r2SCAN+rVV10 on r2SCAN geometries predicts that the recoil ejection of MoCl from the surface of initially bare Mo(110), then modified (added Cl: 3.6 per nm²) (kick along the outward normal to the group MoCl as a whole with ligands that it shared with its neighbours, which has 10 Mo-Mo and 2 Cl-Mo bonds to the surface and whose Mo lies 1.92 Å below the highest atom, 0.84 nm² cell at 0 K) (remark: the same calculation in r2SCAN missed its lab check on differences between elements' cohesive energies) has an unrelaxed removal energy of neutral MoCl (all atoms fixed) of 9.11 eV. r2SCAN+rVV10 on r2SCAN geometries gives the recoil ejection of HfCl from the surface of a-HfO2 with OH at 6.7 per nm², then chlorine-substituted (Cl for OH, 6.7 per nm²) (collective outward-normal kick to HfCl including bridging ligands, 3 Hf-O, 3 Hf-Cl and 1 Cl-Hf surface bonds, Hf 3.66 Å below the highest atom, 1.19 nm² cell, 0 K) (remark: not checked against measurements; a learned potential made the glass) an unrelaxed removal energy of neutral HfCl (all atoms fixed) of 19.53 eV. PBEsol on r2SCAN geometries predicts that the recoil ejection of H from the surface of H/Si(110) at 1 ML on top Si sites, with an excess of 6.4 H per nm² (H knocked outward at 0° to the surface normal, no atom higher, 1 H-Si bond to the substrate, 1.25 nm² supercell at 0 K) (remark: the same calculation in r2SCAN missed its lab check on differences between elements' cohesive energies) has an energy to remove a neutral H atom to infinity without relaxation of 3.86 eV.